DFT results

PBEsol predicts that AsC2GaMn4 in P-6m2, #187 (at 4.5 gigapascals) (remark: doubtful: two programs disagree under PBEsol) has an extinction coefficient at 589 nm of 2.882.

r2SCAN predicts that MgO4V2 in Cmcm, #63 has a magnetization M of 0.6 μ_B/atom.

LDA predicts that Ti3NbRu3Co in P4mm (remark: doubtful) has a lowest optical phonon frequency at Γ (imaginary shown as negative) of 70.42 1/cm.

MACE-MPA-0 (machine-learned potential) gives F6InMnV in P312, #149 a second-order elastic constant C44 of 6.39 GPa, a Voigt-Reuss-Hill Poisson ratio ν_VRH of 0.349, a polycrystalline longitudinal sound velocity of 3.693 km s⁻¹, a transverse elastic wave velocity in the polycrystal of 1.777 km s⁻¹ and a Debye temperature derived from elastic moduli of 226.0 K.

SevenNet-l3i5 (machine-learned potential) gives AgCaNSr in Cmcm, #63 a cell volume per atom of 23 Å^3/atom.

r2SCAN-L predicts that Rh2S6Sr in P-31m, #162 has a formation energy from the elements of -0.6 eV/atom.

optPBE-vdW predicts that CaCl4Pd in I4/mcm, #140 (with the lattice vectors of CaCuCl4) has a calculated minimum direct energy gap of 0.724 eV.

SevenNet-0 (machine-learned potential) predicts that Ba4ZrAgO8 in Cmmm (remark: without LO-TO splitting) has a maximum zone-center phonon frequency (no LO-TO splitting) of 683 1/cm.

r2SCAN predicts that CdHfO3 in I4/mcm, #140 has a theoretical density of 8.884 g/cc, an average nearest-neighbor distance ⟨dNN⟩ of 2.123 Å, a lattice parameter a of 5.610 Å, a c of 8.050 Å and an average distance from the Hf site to its 6 nearest neighbors of 2.059 Å.

MACE-MPA-0 (machine-learned potential) gives CrH6LiTl2 in P-3m1, #164 (remark: without LO-TO splitting) a maximum zone-center phonon frequency (no LO-TO splitting) of 1436 1/cm.

HSE06 gives BaLaNO in R3m, #160 (-1.6% (0001) biaxial strain) a cell volume per atom of 19 Å^3/atom.

optB88-vdW predicts that AsGaInSb in P4/mmm, #123 has a D(E) averaged from about 0.2 eV below to about 0.2 eV above EF of 0.629 states/eV per atom and an average Fermi velocity of 7.592 10⁵ m/s.